DFT results

aqueous [Co(C2H2N3)(H2O)5]⁺, octahedral, quartet, ligand bound by 1 ring N; ligand, in any protonation state: 1,2,4-triazole by B3LYP-D4/C-PCM with no outer waters → O-H bond length of the most positive H 0.971 Å, zero-point energy 449.0 kJ/mol, coordination number of Co 6
HF on F-precovered Ir(211) (14.6 F/nm²), lateral cell area: 1.09 nm² by r2SCAN+rVV10//rev-vdW-DF2 (remark: the same calculation in rev-vdW-DF2 missed its lab check on clean surfaces; an adsorbed state may be short-lived; the layer has a lower arrangement that the search missed) → adsorption energy (negative if bound) -0.31 eV, change in adsorption energy from the clean surface (positive if weaker) 0.08 eV